Calculated properties

[PBEsol + Landauer transport] H at the Σ = 9 (114)[1-10] symmetric tilt grain boundary in fcc Ir, at interstitial sites, 0.8 atoms nm⁻² of solute (remark: the same calculation in r2SCAN missed its lab check on pure metals' clean boundaries; a lower structure may exist; may not be converged): Δγ_GB (specific resistance change from the clean GB) = -0.015 fΩ m², ASR (area-specific resistance) = 0.528 fΩ m², 1 − T̄ (T̄ = mean electron transmission probability) = 52.1 %, Landauer conductance per unit area = 0.9872 ×10¹⁵ S/m²